Task: estimate the PBE result for tetragonal In2KCP in P4mm ((110)-plane biaxial strain: -1.5%) (remark: doubtful).
Answer: density of states within about 0.2 eV of the Fermi level 0.154 states/eV per atom

Q: What does LDA give for tetragonal NbZrSr2O6 in I4/m?
A: The density of states within about 0.2 eV of the Fermi level is 0.239 states/eV per atom.

Q: What does r2SCAN give for a two-dimensional crystal of ReWO6 (isotropic in-plane strain of +1.2%) (remark: doubtful)?
A: The density of states within about 0.2 eV of the Fermi level is 0.196 states/eV per atom.

Task: estimate the PBEsol result for orthorhombic VFeBa2O6 in Pmm2 (-4.5% (100) biaxial strain, out-of-plane dimension fixed).
Answer: density of states within about 0.2 eV of the Fermi level 0.254 states/eV per atom, spin polarisation near the Fermi level -30.56 %, largest spin moment on one atom 2.519 μB and mean in-plane stress, positive in tension -12.65 GPa